Calculated properties

r2SCAN+rVV10 gives PdRb₂BrCl₃ (space group Amm2, #38) a zz component of the Rb electric-field-gradient tensor in its principal axis system of 1.63 ×10²¹ V/m², a Rb quadrupolar asymmetry parameter η_Q of 0.65, an absolute value of the nuclear quadrupole coupling constant of rubidium of 5.25 MHz, a highest-frequency Rb NQR line of 2.81 MHz, a zz component of the Br electric-field-gradient tensor in its principal axis system of 39.6 ×10²¹ V/m² and a Br quadrupolar asymmetry parameter η_Q of 0.12.
r2SCAN+rVV10 predicts that RuMgLa₂ (space group Cmcm, #63) has a CIELAB lightness of 79, an a* coordinate in CIELAB color space of -1, a CIE b* of 4 and a chroma (C*_ab) of 4.
r2SCAN gives Ga₂Y₃ (space group I4/mcm, #140) (remark: metallic, and in good metals electrons carry most of the heat) a ratio of bulk modulus to shear modulus of 1.48, a longitudinal sound velocity of 4.79 km/s, a shear wave velocity of 2.86 km/s, a mean sound speed of 3.16 km/s, a Debye temperature T_D of 321 K and a minimum lattice thermal conductivity κ_min of 0.68 W/(m·K).
r2SCAN predicts that Mg2In (space group Pnma) has a spectral width of the hyperbolic regime of 0.00 eV and an average interband contribution to Im(ε) in the 800–2500 nm range of 74.
r2SCAN+rVV10 predicts that SnBiAgSe₃ (space group P2₁/m, #11) has a hole effective mass along b of 0.20 m₀, a m_h* at 18° from [101̄] of 0.90 m₀ and a m_h* at 13° from [101] of 2.0 m₀.
HSE06 predicts that HfScS₃ (space group P2₁/m, #11) has a calculated bandgap of 0.00 eV.
r2SCAN gives VNp₂Na₃N₆ (space group C2/m, #12) a net magnetic moment μ of 0.33 Bohr magnetons per atom.
r2SCAN predicts that SnIn₄Rh₅ (space group P4/mmm, #123) has a DOS(E_F) of 0.39 per eV per atom.
HSE06 gives Sr6GeO8 (space group Fm-3m) a calculated minimum direct band gap of 3.34 eV and a calculated band gap in the presence of spin-orbit coupling of 3.18 eV.
r2SCAN predicts that BaS₄O₁₃ (space group C2/c, #15) has a bulk modulus K of 22 GPa.
r2SCAN+rVV10 gives Ce₂Tl₃LiS₆ (space group C2/m, #12) an electron DOS effective mass of 29 m₀, an effective conduction band density of states (300 K) of 4e+21 per cm³, an energy separation to the next conduction band of 0.00 eV, a hole effective mass of 0.94 m₀, a hole density-of-states effective mass of 1.1 m₀ and a N_v at room temperature of 2.9e+19 per cm³.
r2SCAN predicts that Cu₂Zr₄S (space group C2/m, #12) has a Zr 4d PDOS at E_F (states/eV/Zr atom) of 1.07, a Cu 3d PDOS at E_F (states/eV/Cu atom) of 0.20 and a S 3p PDOS at E_F (states/eV/S atom) of 0.074.
r2SCAN gives InRh₆Y₁₂ (space group Im3̄, #204) a CIELAB lightness of 78, an a* coordinate in CIELAB color space of 1, a CIE b* of 0.00 and a chroma (C*_ab) of 1.
r2SCAN predicts that Ru₂Zr (space group Fd3̄m, #227) has a DOS(E_F) of 1.17 per eV per atom.
r2SCAN predicts that Ga₃RhRu₂ (space group P4/mmm, #123) has a heat of formation of -0.48 eV/atom.
r2SCAN gives UP₂O₈Cl (space group C2/m, #12) an E_above_hull of 58 meV per atom, a cohesive energy of 5.37 eV/atom, a ρ of 3.75 g/cm3 and an energy of formation including the spin-orbit interaction of -2.367 eV/atom.